DFT results

With rev-vdW-DF2, we obtain for an ordered monolayer of C6H6O (R-OH → RO* + ½ H2, R = phenyl) on clean Al(111) (molecular coverage 4.84 nm⁻², 2 per periodic cell) (remark: not checked against measurements; a thicker slab binds a little more weakly) a reaction energy per molecule (from the uncoated surface and the gas, negative if favourable) of -1.44 eV and a reaction energy per area (from the uncoated surface and the gas, negative if favourable) of -7.0 eV/nm². Calculations on an ordered monolayer of the carboxylic acid C9H18O2 (R-COOH → RCOO* + ½ H2, R = octyl) on clean Cu(110) (molecular coverage 3.72 nm⁻², 1 per periodic cell) with rev-vdW-DF2 (remark: not checked against measurements; a thicker slab binds a little more weakly) yield a reaction energy per molecule (from the uncoated surface and the gas, negative if favourable) of -1.73 eV and a reaction energy per area (from the uncoated surface and the gas, negative if favourable) of -6.4 eV/nm². With optB88-vdW on rev-vdW-DF2 geometries, we obtain for an ordered monolayer of the sulfonic acid C4H10O3S (R-SO3H → RSO3* + H*, R = butyl, H* on a surface anion) on bare tetragonal SrTiO3(001), SrO-ended (molecular coverage 2.2 nm⁻², 2 per periodic cell) (remark: not checked against measurements) a reaction energy per molecule (from the uncoated surface and the gas, negative if favourable) of -3.49 eV. Calculations on an ordered monolayer of the alkyne C14H26 (R-C≡CH → RCC* + ½ H2, R = dodecyl) on clean Ag(111) (molecular coverage 5.56 nm⁻², 2 per periodic cell) with optB88-vdW on rev-vdW-DF2 geometries (remark: not checked against measurements) yield a reaction energy per molecule (from the uncoated surface and the gas, negative if favourable) of -1.41 eV. Calculations on an ordered monolayer of the thiol C11H24OS (R-SH → RS* + ½ H2, R = 11-hydroxyundecyl) on clean Ni(111) (molecular coverage 3.85 nm⁻², 1 per periodic cell) with optB88-vdW on rev-vdW-DF2 geometries (remark: not checked against measurements) yield a reaction energy per molecule (from the uncoated surface and the gas, negative if favourable) of -2.96 eV. Calculations on an ordered monolayer of the carboxylic acid C3H6O2 (R-COOH → RCOO* + H*, R = ethyl, H* on a surface anion) on bare rutile TiO2(110) (5.23 molecules per nm², 2 per cell) with rev-vdW-DF2 (remark: not checked against measurements; sensitive to the slab's thickness; not every molecule is bonded to the surface; protons moved, so the layer isn't quite the equation's product) yield a reaction energy per molecule (from the uncoated surface and the gas, negative if favourable) of -1.46 eV and a reaction energy per area (from the uncoated surface and the gas, negative if favourable) of -7.6 eV/nm². With r²SCAN+rVV10 on rev-vdW-DF2 geometries, we obtain for an ordered monolayer of the carboxylic acid C13H23F3O2 (R-COOH → RCOO* + ½ H2, R = 12,12,12-trifluorododecyl) on bare Au(111) (3.92 molecules per nm², 2 per cell) (remark: not checked against measurements; without the herringbone reconstruction) a reaction energy per molecule (from the uncoated surface and the gas, negative if favourable) of -0.75 eV and a work function of the uncoated surface of 5.30 eV. Calculations on an ordered monolayer of the thiol C4H10S (R-SH → RS* + H*, R = butyl, H* on a surface anion) on bare rutile GeO2(110) (molecular coverage 3.74 nm⁻², 2 per periodic cell) with rev-vdW-DF2 (remark: not checked against measurements; sensitive to the slab's thickness) yield a reaction energy per molecule (from the uncoated surface and the gas, negative if favourable) of -1.44 eV and a reaction energy per area (from the uncoated surface and the gas, negative if favourable) of -5.4 eV/nm².